crystal, case, theory, remark, minimum pseudocubic lattice parameter [Å], length of the middle pseudocubic axis [Å], length of the longest pseudocubic cell edge [Å]
non-polar orthorhombic (Pbcn) HfO2 with Sr on 6.25% of the cation sites and Ta on 12.5% of the cation sites, "stress-free, one quasi-random Hf26Ta4Sr2O64 cell", r2SCAN+rVV10, not checked against measurements, 4.940, 5.197, 5.647
"HfO2 + 6.25 at.% Y + 6.25 at.% Ta (cation basis), orthorhombic Pbca, antipolar", "film constrained in plane to the (001) net of the polar phase, biaxially strained by +2%, own lowest-energy orientation, alloy modeled by one Hf28Y2Ta2O64 SQS", DFT (LDA), not checked against measurements, 4.882, 5.089, 5.292